Task: estimate the r2SCAN+rVV10 result for orthorhombic LaTeCl (Pnma, #62).
Answer: average electron effective mass 0.54 m_0

Task: estimate the r²SCAN result for tetragonal Mn2GeTe2F2 (P-4m2, #115).
Answer: average electron effective mass 1.10 m_0